Simulation summary

[DD-PBE0 on r2SCAN geometries] interstitially incorporated Ag in amorphous HfSiO₄, q = 0, average of the lowest-energy sites of the cells (remark: not checked against measurements; a learned potential made the glass; an electronic state is unsure): insertion energy relative to an isolated Ag atom = -0.20 eV